Formula & Space group & Case & Method & Remark & WF [eV] \\
\hline
CeRu2P2 & I4/mmm & (100) surface, 6.0 Å film & TASK & doubtful: the cell's symmetry or starting geometry may have kept it from a lower structure & 3.78 \\